DFT results

alpha-MgH2 [P42/mnm], [110] axis strained uniaxially by +0.5% by PBEsol on HSE06 bands+SOC -> electron mobility (directional average, 300 K) 219.7 cm²/(V s), longitudinal electron mobility (parallel to stress, 300 K) 248.1 cm²/(V s), mean electron mobility transverse to the applied stress at room temperature 205.5 cm²/(V s)
ordered Mg0.5Zn0.5Te [P-4m2], -3% (001) biaxial strain by PBEsol on HSE06 bands+SOC -> electron mobility (directional average, 300 K) 740.3 cm²/(V s), average electron mobility μe parallel to the strain plane at room temperature 745.4 cm²/(V s), out-of-plane electron mobility at room temperature under in-plane strain 730.1 cm²/(V s), hole mobility μh at room temperature (averaged over directions) 140.6 cm²/(V s), mean mobility of holes parallel to the strained plane at room temperature 166.2 cm²/(V s), hole mobility μh normal to the plane of strain at room temperature 89.19 cm²/(V s)
wurtzite ZnO [P63mc], -1% (0001) biaxial strain by PBEsol on HSE06 bands+SOC -> electron mobility (directional average, 300 K) 299.9 cm²/(V s), average electron mobility μe parallel to the strain plane at room temperature 316.8 cm²/(V s), out-of-plane electron mobility at room temperature under in-plane strain 266.1 cm²/(V s); vs measured: unstrained ZnO (zincite, P63mc): electron mobility = 200 cm²/(V s) (lattice mobility)
wurtzite InN [P63mc], at 4.5 GPa by PBEsol on HSE06 bands+SOC -> electron mobility (directional average, 300 K) 3863 cm²/(V s), basal-plane electron mobility at room temperature 4210 cm²/(V s), c-axis electron mobility μn (300 K) 3168 cm²/(V s), hole mobility μh at room temperature (averaged over directions) 52.78 cm²/(V s), hole mobility in the ab plane at room temperature 59.61 cm²/(V s), hole mobility along the c axis at room temperature 39.12 cm²/(V s); vs measured: InN (P63mc) at ambient pressure: electron mobility = 3300 cm²/(V s); InN (wurtzite, P63mc) at ambient pressure: electron mobility = 3200 cm²/(V s), hole mobility = 30 cm²/(V s) (300 K)
scandium aluminum nitride (Sc2AlN3) [P3m1] by PBEsol on HSE06 bands+SOC -> electron mobility (directional average, 300 K) 27.32 cm²/(V s), basal-plane electron mobility at room temperature 21.26 cm²/(V s), c-axis electron mobility μn (300 K) 39.43 cm²/(V s)